DFT results

When S_Al at the Σ7 (321)[-111] STGB in CsCl-type RuAl (solute coverage 1.0 atoms/nm²) is calculated with RPBE (remark: not checked against measurements), the energy of segregation from the same kind of site in bulk RuAl to the most stable site (negative if bound) is -0.92 eV.